{"formula": "BiSbSeTe2", "sg": "P2/m, monoclinic", "xc": "PBEsol+D3(BJ)", "formation energy referenced to the R-3m phases of Sb2SeTe2 and Bi2SeTe2 [meV/atom]": 2.324}